Computed values

## Rb2Bi2Co2O7 [C2/m]
r2SCAN results
computed E$_{g}$ sampled on the k-grid (possibly larger than the full-zone gap, set to 0 when less than 0.1 eV): 0.40 eV

## Mn$_{2}$GaAlPb$_{2}$ [P4mm]
SCAN results
net magnetic moment μ: 1.20 μB per atom